Crystal, Space group, Method, Remark, Result
SrVH2O, I4/mcm, r²SCAN shifted to the HSE06 gap, -, "ordinary index no at 589 nm (E ⊥ c) 2.25; n (E ∥ c, λ = 589 nm) 2.34"
BaGaH5, P2_1, HSE06 hybrid DFT, -, calculated minimum vertical gap between the valence and conduction bands 4.52 eV; calculated Eg^SOC 4.17 eV
ZrTi2V, P4/mmm, r2SCAN meta-GGA, -, (ρλ)_max (worst transport axis) 15.4 ×10⁻¹⁶ Ω m²
CePt2Zn, P6_3/mmc, r2SCAN meta-GGA, -, formation energy from the elements -0.97 eV atom⁻¹
La5NiFe4O15, C2/m, r²SCAN+U, -, "5d-projected electron count per La site in the occupied bands 1.1; lanthanum 5d band centre (filled states only, Fermi level at zero) -3.14 eV; 4f-projected electron count per La site in the occupied bands 0.2; lanthanum 4f band centre (filled states only, Fermi level at zero) -2.28 eV; 3d-projected electron count per Ni site in the occupied bands 8.1; nickel 3d band centre (filled states only, Fermi level at zero) -3.07 eV"
Cs2LiScSb2, Ibam, r²SCAN + spin-orbit coupling, -, SOC-corrected r2SCAN band gap 1.21 eV
Tl2BiAsTe4, P2/m, r²SCAN+rVV10, -, absolute value of eQV_zz/h at the arsenic nucleus 14.4 MHz; highest zero-field quadrupole resonance frequency of the As nuclei 8.02 MHz
CaMg2Pt, Pnma, r2SCAN meta-GGA, "metallic, and in good metals electrons carry most of the heat", Pugh ratio (K/G) 2.35; longitudinal sound velocity 4.23 km s⁻¹; transverse elastic wave velocity vt 2.20 km s⁻¹; average sound velocity 2.47 km s⁻¹; Debye characteristic temperature 261 K; minimum lattice thermal conductivity 0.61 W/mK